Calculated properties

Q: What does PBEsol ΔSCF on r2SCAN+rVV10 geometries give for a surface Al atom (bonded to 3 N; 2.0 Å below the adsorbate-free surface's top heavy atom) beside intact adsorbed HNMe2 on AlN(0001), with three F for every four top Al atoms (coverage 1.00 per nm²) (remark: its lab check passed, but had no case like this; the slab has an unscreened polarization field; the slab's own field lowers the top's lines by roughly 0.55 eV against the substrate's; a bond of the surface opens)?
A: The Al 2p3/2 binding energy shift relative to the substrate peak is 0.60 eV.

Task: estimate the HSE06 ΔSCF on r2SCAN+rVV10 geometries result for a surface Al atom (bonded to F and 4 O, and to N of the adsorbate; 1.7 Å below the adsorbate-free surface's top heavy atom) beside intact adsorbed SiMe2(NMe2)2 on amorphous Al₂O₃ surface with F at an areal density of 7.2 atoms/nm² (coverage = 0.90/nm2) (remark: its lab check passed, but had no case like this; one small patch, and a learned potential made the glass; the surface is metastable, as it has a lower form).
Answer: Al 2p3/2 binding energy shift relative to the substrate peak 0.58 eV